Simulation summary

* gas-phase dissociation AlHEt2⁻ → AlHEt⁻ + C2H5: ωB97M-V//ωB97X-D3(BJ) (remark: not checked against measurements; the ion is at best metastable) energy change on dissociation at 0 K 2.28 eV
* gas-phase dissociation c-C4F7⁻ → c-C4F6⁻ + F, parent molecule: heptafluorocyclobutyl radical: ωB97M-V//ωB97X-D3(BJ) (remark: not checked against measurements) energy change on dissociation at 0 K 4.79 eV
* gas-phase unimolecular decomposition of the SnF(OH)2 cation to the SnF(OH) cation and neutral OH: ωB97M-V//ωB97X-D3(BJ) (remark: not checked against measurements) energy change on dissociation at 0 K 3.17 eV
* gas-phase dissociation c-C4H2F4⁻ → C4HF4⁻ (SMILES FC1(F)[C]=CC1(F)F) + H, parent molecule: 3,3,4,4-tetrafluorocyclobutene: ωB97M-V//ωB97X-D3(BJ) (remark: not checked against measurements) energy change on dissociation at 0 K 2.30 eV
* the gas-phase dissociation Mg(iPr-amd)2⁺ → Mg(iPr-amd)⁺ + iPr-amd, iPr-amd: N,N'-diisopropylacetamidinato: ωB97M-V//ωB97X-D3(BJ) (remark: not checked against measurements) energy change on dissociation at 0 K 3.42 eV
* the gas-phase dissociation Mo(NtBu)2Br2⁺ → Mo(NtBu)Br2 + NtBu⁺ (rearranged): ωB97M-V//ωB97X-D3(BJ) (remark: not checked against measurements; the double hybrid and the other functionals disagree) energy change on dissociation at 0 K 1.99 eV
* gas-phase dissociation Si(iPr)3⁺ → Si(iPr)2⁺ + iPr: ωB97M-V//ωB97X-D3(BJ) (remark: not checked against measurements) energy change on dissociation at 0 K 3.84 eV
* gas-phase reaction TaO2F⁻ → TaOF⁻ + O: ωB97M-V//ωB97X-D3(BJ) (remark: not checked against measurements) energy change on dissociation at 0 K 7.69 eV
* gas-phase dissociation Ti(C5Me5)(OMe)⁻ → Ti(OMe)⁻ + C5Me5: ωB97M-V//ωB97X-D3(BJ) (remark: not checked against measurements; a ground state's spin is unsure; more diffuse functions might bind the anion more) energy change on dissociation at 0 K 3.68 eV
* reaction GeHCl2⁺(g) → GeHCl(g) + Cl⁺(g): ωB97M-V//ωB97X-D3(BJ) (remark: not checked against measurements) energy change on dissociation at 0 K 7.36 eV
* gas-phase elimination of an atomic fluorine anion from Si(GeH3)F3⁻ to leave Si(GeH3)F2: ωB97M-V//ωB97X-D3(BJ) (remark: not checked against measurements) energy change on dissociation at 0 K 3.55 eV
* gas-phase elimination of atomic bromine from GeBr2I2⁺ yielding GeBrI2⁺: ωB97M-V//ωB97X-D3(BJ) (remark: not checked against measurements) energy change on dissociation at 0 K 1.27 eV